First-principles data

At the DFT (PBEsol) level, Bi substituting for Sn (next to 4 Sn) in ordered Sn0.5Ge0.5 (space group P3m1) (1-in-12 replacement) shows a density of states within about 0.4 eV of the Fermi level of 0.184 states/eV per atom.
At the r2SCAN meta-GGA level, a neutral missing Al atom (4-fold site) in Al4Sr (space group I4/mmm) (simulation box of 45 atoms) shows a density of states within about 0.4 eV of the Fermi level of 0.282 states/eV per atom.
According to DFT (PBE), Zr substituting for Ti (site 2 of 4) in Ti7CN6 (space group R-3m) (4.76% Zr doping) has a density of states within about 0.4 eV of the Fermi level of 0.379 states/eV per atom.
According to vdW-DF2, a neutral missing W atom in RuWO4 (space group P-42_1m) (simulation box of 24 atoms) has a density of states within about 0.4 eV of the Fermi level of 0.343 states/eV per atom.
At the revPBE level, MoNbN2 (space group P-6m2) shows a density of states within about 0.4 eV of the Fermi level of 0.403 states/eV per atom.
At the DFT (PBE) level, a neutral Sb antisite on the Cu site in CuSrSb (space group P6_3/mmc) (simulation box of 24 atoms) shows a density of states within about 0.4 eV of the Fermi level of 0.185 states/eV per atom.
According to SCAN, B substituting for C (site 3 of 4) in ordered Si2.5Ge0.5C2 (space group Cm) (1-in-12 replacement) has a density of states within about 0.4 eV of the Fermi level of 0.048 states/eV per atom.
At the r2SCAN meta-GGA level, a neutral W antisite on the Ta site in WTaTi (space group Imma) (simulation box of 36 atoms) shows a density of states within about 0.4 eV of the Fermi level of 0.684 states/eV per atom.